hydroxyl-covered α-Al2O3(0001) surface bearing 15.3 bridging OH groups nm⁻², reaction O-H* + Ni(iPr-amd)2 → O-Ni(iPr-amd)* + HiPr-amd (first ligand exchange; iPr-amd = N,N'-diisopropylacetamidinato), 1.37 nm² slab cell / r²SCAN+rVV10 (remark: crowded by its periodic images) / change in activation energy on including ZPE, with the adsorbed state as the initial state -0.13 eV / ZPE correction to the transition state energy, referenced to the separated reactants -0.11 eV
wurtzite-type AlN(0001) capacitor with Ti-terminated TiN(111) electrodes at zero bias, 8 cation planes thick, rock-salt TiN strained to fit the film, abrupt single-domain model, with 1/3 N removed for each outermost cation at its top interface, polarized toward the top interface / r²SCAN+rVV10 (remark: the same calculation in HSE06 missed its lab check; sensitive to spin) / electron barrier Φe at the interface with negative bound polarization charge 2.12 eV / n-type Schottky barrier with polarisation pointing towards the interface 1.91 eV / p-type SBH (polarization away from the interface) 2.81 eV / hole barrier Φh at the interface with positive bound polarization charge 3.02 eV
CuAu-I ordered InGaAs2 (P-4m2), Nb on Ga's site, an ordered alloy, in its lowest form at each charge / DFT-HSE06 (remark: not checked against measurements) / (+1/0) charge transition level above the VBM at -1.5% hydrostatic volume change 0.399 eV / (+1/0) charge transition level above the VBM at +1.5% hydrostatic volume change 0.403 eV / CTL (+1/0) referenced to the valence band edge, -2% in-plane biaxial strain on (001) 0.316 eV / CTL (+1/0) referenced to the valence band edge, +2% in-plane biaxial strain on (001) 0.442 eV / transition level above the valence band top at -1% strain under uniaxial stress along [100] of the tetragonal cell, +1/0 0.342 eV / transition level above the valence band top at +1% strain under uniaxial stress along [100] of the tetragonal cell, +1/0 0.385 eV
3C-carborundum, substitutional zinc on the silicon site (Zn_Si), 3C polytype, charge +1, spin 3/2, about Td symmetry, nucleus: Si with 4 C at 1.87 to 1.89 Å, 1.87 Å from the atom with the most spin, mean of 12 alike / r²SCAN on HSE06 geometries (remark: the isotropic part lacks core polarization) / Fermi-contact hyperfine coupling a for silicon-29 6.96 MHz / A_dip(²⁹Si) (A∥ = A_iso + 2A_dip) -0.51 MHz
reaction Rh(C2H4)2(Cp)* → Rh(C2H4)2* + (Cp)* on Rh(111) precovered with 5.1 H per nm², simulation cell of 1.57 nm² in the surface plane / r²SCAN+rVV10//rev-vdW-DF2 (remark: the same calculation in rev-vdW-DF2 missed its lab check on clean surfaces' barriers; the path may rise further; only an estimate, as no saddle converged; the slab's lower magnetic state isn't used) / intrinsic activation energy of the surface step, from the adsorbed reactant 0.73 eV
Mg3CdTe4 (P-43m), substitutional copper on the magnesium site (Cu_Mg), ordered phase of the alloy, optimal growth conditions for incorporation, chemical potentials of -0.07 eV (Cu) and -1.96 eV (Mg) relative to their elemental references / r²SCAN+rVV10 with HSE06 band edges (remark: not checked against measurements) / formation energy (charge +1, Fermi level at VBM) 0.66 eV / formation energy (charge 0, Fermi level at VBM) 0.96 eV / formation energy (charge -1, Fermi level at VBM) 1.89 eV / formation energy for EF in the middle of the band gap 0.51 eV
amorphous Ga2O3, O atom (bonded to 3 Ga at 1.82 to 2.09 Å) (the lower in coupling of 2 such), defect-free, quenched sample 6 / DFT-r2SCAN (remark: such values missed their lab check; a learned potential made the glass) / C_Q (e²qQ/h) of ¹⁷O 4.41 MHz / EFG asymmetry parameter η 0.52
reaction AlH(CH3)2* → AlH(CH3)* + CH3* on Al/Sc-terminated Al3Sc(111) precovered with 2.5 Me-amd per nm², 2.03 nm² cell, Me-amd: N,N'-dimethylacetamidinate / harmonic transition-state theory on RPBE//rev-vdW-DF2 (remark: the barrier may be too high, as the path starts above the reactants' lowest state; the surface itself rearranges; the layer rearranges into a higher form than its reference, and a lower one may exist; the reactant is unbound in this method, so this means little) / log10 of the forward rate coefficient in s⁻¹ at 200 °C 13.0 / log10 of the forward rate coefficient in s⁻¹ at 300 °C 13.1 / log10 of the forward rate coefficient in s⁻¹ at 400 °C 13.1
H in fcc Ir: grain-boundary diffusion, Σ9 (114)[1-10] symmetric tilt / DFT-r2SCAN (remark: this method missed its lab check) / H_i migration barrier, [1-10] direction 0.12 eV / H_i migration barrier, [22-1] direction 1.03 eV
F interstitial in an Ru(0001)/amorphous Al2O3/Ru(0001) stack, interface 2, 3.5 Å on the electrode side, density per area 10.5×10¹³ cm⁻² / DFT-HSE06 (remark: one site in one model; run without spin) / Bader effective charge of the F atom (negative = electrons gained) -0.71 e
gaseous Ge(hmds)2⁻, doublet, anion of: bis(bis(trimethylsilyl)amido)germanium / ωB97X-D3(BJ) / Ge–N distance (center to ligand) 2.000 Å / nitrogen–germanium–nitrogen angle 100 deg
nitrogen diffusion along the Σ5 (210)[001] symmetric tilt grain boundary in fcc silver / DFT-PBEsol (remark: the same calculation in r2SCAN missed its lab check) / activation enthalpy of diffusion in the [001] direction, including any defect formation enthalpy 0.27 eV / activation enthalpy of diffusion in the [1-20] direction, including any defect formation enthalpy 0.42 eV / activation energy in the easiest direction minus the bulk value -0.39 eV / activation energy of the triple product sδD_gb minus that of bulk diffusion (easiest direction) -0.94 eV
amorphous In-Ga-Zn oxide (In:Ga:Zn = 3:2:1), O atom (bonded to 1 In, 1 Ga and 2 Zn; 2.92 Å from the defect) at interstitial H (charge -1; as H on metal; nearest metals Zn at 1.7 Å, Zn at 1.8 Å, Ga at 3.1 Å, Zn at 3.1 Å and Ga at 3.2 Å) / DFT-r2SCAN (remark: not checked against measurements; a learned potential made the glass; usually not the lowest form at this charge; without the cell's charged background, about 0.2 eV higher per unit of positive charge; with the core hole its sign may differ) / initial-state ΔBE(O 1s) vs. the O mean in the defect-free film 0.11 eV / ΔEB(O 1s, initial state) with respect to the same site in the defect-free cell -0.12 eV
surface reaction AlH2* → AlH* + H* on aluminum-terminated D023-ZrAl3(110) / rev-vdW-DF2 (remark: this method puts whole depositions too far uphill) / reaction energy E_rxn, non-interacting separate adsorbates 0.02 eV
sublimation Li2(hmds)2(C4H10O)2(s) → Li2(hmds)2(C4H10O)2(g) (C4H10O has SMILES CCOCC), molecular solid crystallizing in P-4n2, primitive cell containing 2 formula units / rev-vdW-DF2 (remark: this method missed its lab check on differences between like compounds; this functional's sublimation energies depend on the pseudopotentials) / sublimation enthalpy ΔH_sub at 298 K 151.0 kJ mol⁻¹
amorphous In-Zn oxide (In:Zn = 2:1), O atom (bonded to 3 In and 1 Zn; 2.97 Å from the defect) at an O vacancy (charge 0; the missing O was bonded to 3 In and 1 Zn; nearest metals In at 2.0 Å, In at 2.1 Å, In at 2.5 Å, Zn at 2.8 Å and In at 3.0 Å) / LAK on r²SCAN geometries (remark: such values missed their lab check; a learned potential made the glass; it may ionize in a larger cell; the sign means little, as η is near 1) / C_Q (e²qQ/h) of ¹⁷O 2.63 MHz
aqueous cleavage of the Si-O bond of Si(OH)2-O in the ring Si(OH)2O(SiH2O)3 (a cluster model of SiO2) by HF with HCl, microsolvated by 3 additional H2O, c(preassociated etchant) = 1 mol/L, competing associative path, not the lowest path found / ωB97M-V/SMD//B3LYP-D4 (remark: this method missed its lab check) / ΔG‡ at 25 °C (maximum rise in G from the reactants or any prior minimum) 57.0 kJ mol⁻¹
SiO2 on Si3N4, Si atom (bonded to 3 O at 1.60 to 1.62 Å and 1 N at 1.69 Å; 4.2 Å from the defect's centre; 0.4 Å into the amorphous SiO2 from the interface) at interstitial O (charge 0; 0.5 Å into the amorphous Si3N4 from the interface) in a stack / r²SCAN ΔSCF on HSE06 geometries (remark: atoms' shifts narrowly missed their lab check; one small model of the interface; the frozen core made Si's shifts 12% too large in test molecules; includes this model's interface dipole) / core-level shift (CLS) of Si 2p from its mean binding energy inside the pristine (defect-free) amorphous Si3N4 0.68 eV
hafnium(IV) oxide (Pca2_1), substitutional yttrium on the hafnium site neighboring substitutional carbon on the oxygen site (Y_Hf–C_O), charge 0, spin 1/2, on the O site with 4 Hf at a mean 2.18 Å, about C1 symmetry, nucleus: Y with 7 O at 2.16 to 3.00 Å and 1 C at 2.59 Å, part of the defect, 2.59 Å from the atom with the most spin / PBEsol on HSE06 geometries (remark: the electron may be partly the host's own) / Voronoi spin population of the atom 0.027 electrons
a bilayer of α-In2Se3-type In2S3 (fourfold side down) on α-In2Se3-type In2S3 (fourfold side up) in AcBbA BcCaB stacking, under a vertical pressure of 1 GPa, sites lettered from the bottom, anions in capitals / HSE06-D3(BJ) on r²SCAN+rVV10 geometries (remark: not checked against measurements; a layer's own planes slip at some shifts, so it may keep its form only by symmetry) / electrostatic potential of the top vacuum region relative to the bottom one 27.8 mV
reaction SiH3N(CH3)2* → SiH2N(CH3)2* + H* on Si-terminated IrSi(011) (axes b < a < c) precovered with 3.8 N(CH3)2 per nm², simulation cell of 1.57 nm² in the surface plane / harmonic transition-state theory on rev-vdW-DF2 (remark: this method missed its lab check on clean surfaces' barriers; the layer rearranges into a higher form than its reference, and a lower one may exist; any barrier to entering the layer is left out; may be too fast, as any rise to the separated fragments isn't counted) / log10 of the reactive sticking probability at 300 °C, assuming no blocking by the layer -4.8
amorphous phase of In-Ga-Zn-O with 1:4:1 cation stoichiometry, O atom (bonded to 3 In; 3.48 Å from the defect) at an O vacancy holding one H (charge +1; as H on metal; the missing O was bonded to 3 Ga; nearest metals Ga at 1.7 Å, Ga at 1.9 Å, Ga at 2.4 Å, Ga at 3.6 Å and Ga at 3.8 Å) / LAK on r²SCAN geometries (remark: such values missed their lab check; a learned potential made the glass) / C_Q (e²qQ/h) of ¹⁷O 4.57 MHz
the reaction CH3CH2I* → CH3CHI* + H* on Ru(0001) precovered with 9.8 O per nm², 1.02 nm² cell / r²SCAN+rVV10//rev-vdW-DF2 (remark: not checked against measurements) / reaction energy E_rxn, non-interacting separate adsorbates 0.37 eV
gaseous Ir(allyl), name: (allyl)iridium / binary-encounter-Bethe (BEB) theory on G0W0 levels//ωB97X-D3(BJ) (remark: not checked against measurements) / total electron-impact ionization cross section Q_ion(50 eV) 17.9 Å² / total electron-impact ionization cross section Q_ion(70 eV) 18.2 Å² / total electron-impact ionization cross section Q_ion(100 eV) 17.3 Å² / total electron-impact ionization cross section Q_ion(200 eV) 13.4 Å² / total electron-impact ionization cross section Q_ion(500 eV) 7.78 Å² / total electron-impact ionization cross section Q_ion(1000 eV) 4.69 Å²
C (Fd-3m), Y on C's site, charge +2, spin 3/2, about C3v symmetry, nucleus: C with 4 C at 1.52 to 1.54 Å, 3.62 Å from the atom with the most spin, mean of 3 alike / DFT-HSE06 (remark: the ground state is unsure) / A_iso(¹³C) 4.13 MHz / ¹³C anisotropic hyperfine parameter b (A∥ = a + 2b) 0.76 MHz / Voronoi spin population of the atom 0.015 electrons / s contribution to the site's PAW-sphere spin magnetisation 0.002 electrons / integrated p spin density inside the atomic PAW sphere 0.010 electrons
solid Bi(C9H18NSe2)3 (C9H18NSe2 has SMILES CCCCN(CCCC)C(=[Se])[Se-]), molecular crystal, space group P-1, 4 formula units per primitive cell, an ordered model of a disordered crystal / r²SCAN+rVV10//rev-vdW-DF2 (remark: the same calculation in rev-vdW-DF2 missed its lab check on differences between like compounds) / energy of sublimation in the static-lattice approximation 277.6 kJ mol⁻¹ / sublimation enthalpy at 298 K, estimated as the static lattice energy magnitude minus 2RT 272.6 kJ mol⁻¹
interstitial hydrogen close to the interface of a-Al2O3 on 1L WSe2, 0.4 Å inside 1L WSe2 from interface #2, 1 O neighbours at charge +1, 1 Al neighbours at charge -1 / HSE06+D3(BJ) (remark: one site in one model; one charge is only metastable; includes a wider rearrangement of the stack; not converged with the cell's size; its depth differs with its charge; this method missed its lab check; includes rebonding) / Franck–Condon level for the 0 → +1 charge change, measured up from the VBM of monolayer WSe2 0.17 eV / E(q = +1, geometry of q = 0) − E(q = +1, relaxed geometry) 2.50 eV / configuration-coordinate difference ΔQ between the +1 and 0 charge states 12.2 amu^½ Å
GaSb (space group F-43m) doped with 5.5×10²⁰ cm⁻³ O occupying 3.12% of the Sb sublattice, q = 0 dopants in a periodic supercell, undoped-host r2SCAN+rVV10 lattice parameters, 3m site symmetry, scalar-relativistic / LAK on r²SCAN geometries (remark: not checked against measurements; another form is close in energy, and other methods may prefer it; its carriers are neither clearly free nor bound) / L-valley offset from the conduction band edge in the undoped material 0.126 eV / undoped-host conduction valley offset from the CBM at 0.81 along Γ→X 0.455 eV
interstitial hydrogen close to the interface of m-ZrO2(001) with amorphous SiO2, site in a-SiO2 at 0.7 Å from interface no. 1, bound to 1 O in the +1 state and to 1 Si in the -1 state / DFT-HSE06 (remark: one site in one model; its depth differs with its charge; this method missed its lab check) / effective correlation energy U_eff at charge state 0 -4.21 eV
reaction Co(iPr-amd)2* + H* → Co(iPr-amd)* + HiPr-amd* on Co(0001), HiPr-amd: N,N'-diisopropylacetamidine, iPr-amd: N,N'-diisopropylacetamidinate / harmonic transition-state theory on RPBE//rev-vdW-DF2 (remark: DFT didn't follow the whole path) / log10 of the site-normalized backward rate constant in s⁻¹ at unit coverages, 300 °C 7.8
Ge4Se3S (P-1), substitutional ruthenium on the germanium site (Ru_Ge), ordered alloy, 2i site coordinated by 1 S and 2 Se, mean distance 2.53 Å / r²SCAN+rVV10 / shortest Ru–S separation, defect charge 0 2.45 Å / off-centre displacement of the Ru atom at charge 0 0.94 Å / shortest Ru–S separation, defect charge -1 2.46 Å / off-centre displacement of the Ru atom at charge -1 0.92 Å
aqueous-phase complexation reaction Hf(OH)4(H2O)2 + C4H6O4 ⇌ Hf(C4H4O4)(OH)2(H2O)2 + 2 H2O, ligand, in any protonation state: succinate / ωB97M-V/SMD//B3LYP-D4 with no outer waters (remark: not checked against measurements, and ωB97M-V/SMD's mean absolute error on binding constants is 9.3 log units) / base-10 logarithm of the equilibrium constant at 25 °C 7.6 / standard Gibbs free energy change for the reaction at 25 °C -43.3 kJ mol⁻¹